added oxygen atom in amorphous Ni$_{50}$Ta$_{50}$, one cell, most favorable site, Ta–2.13/2.21/2.22/2.25/2.25/2.27 Å by r²SCAN (remark: a learned potential made the glass) → oxygen vibrational wavenumber in the fixed host (lowest of three modes) 360 1/cm, vibrational wavenumber of O in the frozen host (intermediate of three modes) 404 1/cm, vibrational frequency ν$_{max}$ of O (highest of 3 modes, fixed host) 473 1/cm
transition state for diffusion of O into the Si/Ti-terminated C54-TiSi2(131) surface, axes a < b < c, the most weakly bound atom of an adsorbed layer of 9.5 O atoms/nm² (7 per cell), with the others left on the surface, between its most stable site on the surface and that up to 2.15 Å deep by rev-vdW-DF2 → wavenumber ν̃ of the lower of two localised O modes across the path in a static lattice 349 1/cm, upper transverse-mode frequency of oxygen in the rigid-lattice approximation 619 1/cm
O adsorbed on Si-terminated ZrSi$_{2}$(021), cell axes with c < a < b, O density 1.6 nm⁻², most stable configuration by rev-vdW-DF2 → ν$_{min}$(O) (lowest of 3 modes, fixed host) 304 1/cm, O local vibrational mode (LVM) frequency, middle of three, host frozen 337 1/cm, vibrational wavenumber of O in the frozen host (highest of its three modes) 574 1/cm
subsurface O_i in Ru(10$\bar{1}$0), weakest-bound of 7 O_ads per cell (10.1 nm⁻²) taken to its lowest-energy site with depth between 2.15 and 4.3 Å, the rest remaining O_ads by rev-vdW-DF2 (remark: metastable, as a structure with another adatom moved lies lower) → ν$_{min}$(O) (lowest of 3 modes, fixed host) 604 1/cm, O local vibrational mode (LVM) frequency, middle of three, host frozen 625 1/cm, vibrational wavenumber of O in the frozen host (highest of its three modes) 713 1/cm